V<sub>2</sub>Ir<sub>3</sub>Zn in P4/mmm, #123, point defect Al<sub>Zn</sub>, sublattice concentration 1/4 / r2SCAN+D3(BJ) / near-Fermi-level density of states (DOS, window half-width ≈ 0.4 eV): 0.782 states/eV per atom
Bi<sub>2</sub>PoSe<sub>2</sub> in R3m, #160, 2D sheet, 2-layer / PET-MAD-S 1.6+D3(BJ) (machine-learned potential) / energy of cleavage: 0.46 J/m^2
Cr<sub>2</sub>Co<sub>2</sub>NiPt<sub>3</sub> in Fmmm, #69 / DFT-PBEsol (remark: doubtful) / net spin moment: 0.28 μ_B/atom
Pb<sub>6</sub>STe<sub>2</sub>Se<sub>3</sub> in C2/m, #12 / DFT-r2SCAN / volume per atom: 30.7 Å^3/atom